Calculations on the (101) surface of NiCu4 in I4/mmm (7.4 Å film) with DFT-PBEsol yield a density of states within about 0.2 eV of the Fermi level of 0.703 states/eV per atom.